DFT results

## YThO2N in P3m1
HSE06, on the structure from r²SCAN results
electronic permittivity in HSE06: 5.11